Simulation summary

crystal, symmetry, functional, remark, formation energy [eV/atom]
HfZrMoO6, Cm, rMS-RPBEl, doubtful: it includes the strain energy of another functional's geometry, -2.66